Calculated properties

crystal	symmetry	functional	average volume per atom [Å³ per atom]
orthorhombic CeIn6Ni3	Pmmn	r2SCAN	20